First-principles data

Compound & Case & Theory & Remark & Hf–O separation at the saddle point for the bond that forms [angstrom] & N–Si separation at the saddle point for the bond that forms [angstrom] & dTS(Hf–N) of the bond cleaved in the reaction [angstrom] & dTS(O–Si) of the bond cleaved in the reaction [angstrom] & Lower bound on ν_imag of the transition state [cm-1] \\
\hline
a-SiO2 with 4.1 F/nm² & reaction Hf(NEtMe)4 → Hf(NEtMe)3* + NEtMe* (opening one of the surface's Si-O bonds; Hf(NEtMe)4 = tetrakis(ethylmethylamido)hafnium), 1.45 nm² cell & r²SCAN+rVV10 & one patch of a glass that a learned potential made; the slab has a lower form & 2.14 & 1.78 & 2.42 & 2.26 & 64 \\